Calculated properties

## intermetallic Y2Pd2In, (100) film, approximately 8 Å thick
GGA-PBEsol results
E_vac − EF: 3.2 eV

## intermetallic MgPdGa, (10-10) film, roughly 8 angstroms thick, using the ordered phase's crystallographic axes, outermost gallium atoms replaced by indium
HSE results
E_vac − EF: 4.2 eV

## Fe5AlSi4 (space group P4/mmm), (110) surface, 7.8 Å film
BEEF-vdW results
E_vac − EF: 5.1 eV

## Y2RhPd (space group Fm-3m), (110) surface, 7.3 Å film
GGA-PBEsol results
E_vac − EF: 3.6 eV

## intermetallic Ba2LaRh(101) surface (space group #129), 8.0 Å thick film
r²SCAN results
E_vac − EF: 2.4 eV

## MoSeTe, Bi_Te defect in a sheet, 1/12 substitution
GGA-PBEsol results
E_vac − EF: 4.8 eV

## calcium aluminum silicide (Ca2AlSi) (space group #38), (010) slab, 15.5 Å thick film
LDA results
E_vac − EF: 3.3 eV

## intermetallic Au3CuIn(001) surface (space group #14), 16.6 Å thick film
HSE results
E_vac − EF: 4.5 eV